Calculations on Ba2ZnO2ClBr [I4mm, tetragonal] with PBEsol (remark: without LO-TO splitting) yield a highest Γ-point phonon frequency of 385 cm^-1.

Calculations on ordered ZnSe0.4Te0.6 [R3m, rhombohedral] with r2SCAN yield a ΔH_f of -0.7 eV atom⁻¹.